TaPd5Al (P4/mmm) / GGA-PBEsol / density of electronic states g(E) within roughly 0.4 eV on either side of the Fermi level: 0.460 states/eV per atom
KNaTeBr6 (P312), Br_i^{0} defect, vs. pure elements, 27 atoms/cell / BLYP (remark: doubtful: it includes the strain energy of another functional's geometry) / energy of formation: 1.05 eV
NbCo2Ni (R-3m) / r²SCAN (remark: doubtful) / formation energy from the elements: -0.14 eV per atom
SrPdNiZn (R3m) / MACE-MPA-0 (machine-learned potential) / formation energy from the elements: -0.39 eV per atom
MgV2Ga4 (I4/mmm), Ta substituting for V, 1 in 8 / PBEsol+DMFT (remark: doubtful: the result may owe much to the strain of another method's geometry) / largest long-lived d-shell local moment in the paramagnetic state: 0.738 μ_B / max. d-shell μ_inst: 2.062 μ_B
PtPdSe4 (C2/m), atomically thin sheet, 2-layer stack / optB86b-vdW / calculated band gap E_g: 0.00 eV
YScAsTe (R3m), (11-20) surface, 6.0 Å film / r²SCAN+D3(BJ)-ATM / surface energy σ: 1.24 J/m^2
CuNiAl3 (Cmcm) / MACE-MPA-0 (machine-learned potential) / formation energy from the elements: -0.31 eV per atom